Calculated properties

crystal & symmetry & case & method & result \\
\hline
AlSiSe$_3$ & P$\bar{3}$1m, #162 & - & HSE06 & computed electronic band gap 2.52 eV \\
tungsten zinc arsenide WZn$_3$As$_4$ & P$\bar{1}$, #2 & - & r²SCAN+rVV10 & magnetic moment 0.00 μ_B/atom \\
TaMoMn3Si & P63mc & double counting: fixed, bands: r2scan, kelvin: 600 & r²SCAN+DMFT at 600 K with a fixed double counting & magnetic-ion PDOS normalized to the total DOS at the poorer DMFT gap edge (0 when the gap is absent or determined by a wide band) 0.00 % \\
PbGa$_8$As$_6$Te & F$\bar{4}$3m, #216 & - & r2SCAN & volume 24.8 Å³/atom \\